Calculated properties

DFT (LDA) predicts that Ba2SeH2 [P-3m1, trigonal] has a lowest ω_opt(Γ) (< 0 if imaginary) of 74.74 cm⁻¹.

hybrid DFT (HSE06) gives Ti2SiC [P4/mmm, tetragonal] (+0.5% strain applied along the [100] axis) a lowest ω_opt(Γ) (< 0 if imaginary) of -83.52 cm⁻¹.

DFT-PBEsol gives Rb2WO2F4 [C2/m, monoclinic] (using the K2WO2F4 cell parameters) a lowest ω_opt(Γ) (< 0 if imaginary) of 65.56 cm⁻¹, an average electronic part of the relative permittivity of 2.798 and a directionally averaged long-wavelength refractive index of 1.673.

PET-OMat-S (machine-learned potential) gives BeCu2BrCl3 [Cm] (-0.8% biaxial strain in the (010) plane) a lowest ω_opt(Γ) (< 0 if imaginary) of 49.79 cm⁻¹.

DFT-PBEsol gives NbW2CN2 [Cm, monoclinic] a lowest ω_opt(Γ) (< 0 if imaginary) of 179.7 cm⁻¹, a dimensionless electron–phonon coupling λel-ph of 0.434 and a mean free path of electrons at 300 K of 8.192 nm.

HSE06+D3 predicts that PbCl4 [I-42m, tetragonal] (under an applied pressure of 1.5 GPa) has a lowest ω_opt(Γ) (< 0 if imaginary) of 69.94 cm⁻¹.

DFT-PBEsol predicts that Ir2CuZn [P4mm, tetragonal] (uniaxial ε_[100] = +1.5%, ε⊥ = 0) has a lowest ω_opt(Γ) (< 0 if imaginary) of 108.1 cm⁻¹.

DFT-PBEsol gives K2YBiS4 [P2/m, monoclinic] (+0.75% strain applied along the [100] axis) a lowest ω_opt(Γ) (< 0 if imaginary) of 60.65 cm⁻¹.

PET-OMat-S (machine-learned potential) gives Ti2W3CN4 [P3m1, trigonal] a lowest ω_opt(Γ) (< 0 if imaginary) of 74.96 cm⁻¹.

SevenNet-l3i5 (machine-learned potential) gives Mg2OS [Cm, monoclinic] a lowest ω_opt(Γ) (< 0 if imaginary) of 80.15 cm⁻¹.

DFT (r2SCAN) predicts that KNa4CuO2Se [P4/mmm, tetragonal] (-1.5% strain applied along the [001] axis) has a lowest ω_opt(Γ) (< 0 if imaginary) of 70.47 cm⁻¹, an average electronic part of the relative permittivity of 3.334 and a directionally averaged long-wavelength refractive index of 1.826.

DFT-PBEsol predicts that SrSnV2O8 [P-3m1, trigonal] (-4.5% biaxial strain parallel to (11-20), zero out-of-plane strain) has a lowest ω_opt(Γ) (< 0 if imaginary) of -101.3 cm⁻¹, an average electronic part of the relative permittivity of 3.834 and a directionally averaged long-wavelength refractive index of 1.958.

DFT (r2SCAN) gives CaRh2TlGe [I4mm, tetragonal] (under an applied pressure of 5 GPa) a lowest ω_opt(Γ) (< 0 if imaginary) of 88.45 cm⁻¹.

DFT (r2SCAN) gives YScC [P2/m, monoclinic] (uniaxial ε_[010] = +2.4%, ε⊥ = 0) a lowest ω_opt(Γ) (< 0 if imaginary) of 120.1 cm⁻¹.

rVV10 gives trigonal Se ((10-10) in-plane biaxial strain of -1.5%) a lowest ω_opt(Γ) (< 0 if imaginary) of 116.0 cm⁻¹.

PET-OMat-S (machine-learned potential) predicts that AlGa3P4 [P3m1, trigonal] has a lowest ω_opt(Γ) (< 0 if imaginary) of 62.30 cm⁻¹.